Calculated properties

compound  space group  system  method  remark  result
Na2Li2SrP2(11-20) slab  R-3m, no. 166  6.6 Å film  HSE12s  doubtful: it includes the strain energy of another functional's geometry  surface energy 0.76 J/m^2
BaMgSnAs2(100) slab  Cmc21, no. 36  9.1 Å film  HSE06  -  CBM depth below vacuum 2.49 eV
NiAs-type PdTe(10-10) slab  -  3.6 Å film  SCAN+rVV10  -  surface energy 0.54 J/m^2
TaFeB4(11-20) slab  P6/mmm, no. 191  7.7 Å film  PBEsol  -  DOS near EF (about ±0.2 eV) 0.507 states/eV per atom; spin polarization ratio near the Fermi energy -32.91 %; maximum atom-resolved spin moment 1.297 μB
CaAl2O4  P21/m  P substituting for Al (site 1 of 2), 1 in 8  HSE06  -  unit cell dimension a 5.664 Å; unit-cell edge length b 3.848 Å; length of lattice vector c 7.044 Å; mean dopant–neighbour distance over the 6 closest atoms 2.099 Å; change in average atomic volume 4.590 %
Y2Co2Zn(100) slab  Immm, no. 71  4.0 Å film  PBEsol  -  DOS near EF (about ±0.2 eV) 0.965 states/eV per atom
Pt3Ni(110) slab  Pmmm, no. 47  8.8 Å film  HSE12  -  E_vac − EF 5.23 eV
Co3Cu3Ni2  P2/m, no. 10  -  PBEsol  -  formation enthalpy 0.11 eV atom⁻¹
Ti4CrC2N3  R3m, no. 160  sulfur replacing nitrogen (site 1 of 3), 1 in 12  r²SCAN+rVV10  doubtful: it includes the strain energy of another functional's geometry  substitution energy 2.39 eV
Y2NiF8(110) slab  C2/m, no. 12  5.5 Å film  LDA  -  ionization energy 5.89 eV
TaOsSb(110) slab  F-43m, no. 216  8.7 Å film  r2SCAN  -  E_vac − EF 4.31 eV
Sr3Al2SnO9  P-3m1, no. 164  -  MS-B86bl  -  V/N 12.1 A^3/atom